DFT results

Ba2SrB2S6 (C2/m), at 300 K by r2SCAN+rVV10 -> phonon frequency at which cumulative κ<sub>lat</sub> reaches 50% of the total 34 cm^-1, phonon frequency at which cumulative κ<sub>lat</sub> reaches 90% of the total 123 cm^-1
WTeSe (C2/m), at 300 K by r2SCAN+rVV10 -> phonon frequency at which cumulative κ<sub>lat</sub> reaches 50% of the total 47 cm^-1, phonon frequency at which cumulative κ<sub>lat</sub> reaches 90% of the total 101 cm^-1